First-principles data

We ran MS2 on trigonal InAl₅As₆ (No. 156) (shear strain of +2.4% between the [11̄00] and [112̄0] directions) and found that its hole eff. mass (directional harmonic avg.) is 0.291 m_e.
We ran GGA-PBE on orthorhombic ditantalum pentoxide (No. 59) (under uniaxial strain of -1% in the [001] direction) and found that its hole eff. mass (directional harmonic avg.) is 2.198 m_e, its strain energy per atom is 1.741 meV per atom and its σ (uniaxial, tension positive) is -4.481 GPa.
When Hf3SnO8 (P-43m) is calculated with LDA (remark: doubtful), the hole eff. mass (directional harmonic avg.) is 1.596 m_e.
When cubic thallium hexachlorostannate (No. 225) is calculated with GGA-PBE (remark: doubtful), the hole eff. mass (directional harmonic avg.) is 1.764 m_e.
We ran PBE+rVV10L on trigonal ordered In₀.₂₅Ga₀.₇₅Se (No. 156) and found that its hole eff. mass (directional harmonic avg.) is 0.158 m_e.
We ran GGA-PBE on cubic dipotassium sodium aluminum hexafluoride (No. 225) (remark: doubtful) and found that its hole eff. mass (directional harmonic avg.) is 4.041 m_e.
We ran revTPSS on rhombohedral Sn₃PO₄F₃ (No. 146) (+1% equibiaxial strain in (0001)) (remark: doubtful) and found that its hole eff. mass (directional harmonic avg.) is 4.641 m_e.
We ran LDA on Ga4TeSe2S (P3m1) and found that its hole eff. mass (directional harmonic avg.) is 0.232 m_e, its Voigt–Reuss–Hill shear modulus is 19.09 GPa, its Hill-averaged Young's modulus is 47.89 GPa, its second-order elastic constant C11 is 98.97 GPa and its second-order elastic constant C12 is 25.87 GPa.